* Ge4LaSc3Si4 (space group C222, No. 21): PBE atomic volume 19.8 Å³/atom
* ZrTiSeS3 (space group Amm2): PBEsol atomic volume 21.6 Å³/atom
* AgCl6Cs2Ga (space group P-3m1, No. 164): MACE-MPA-0 (machine-learned potential) atomic volume 32.1 Å³/atom
* Mo3S6Te2V (space group Pm, No. 6): r2SCAN+D3(BJ) atomic volume 19.9 Å³/atom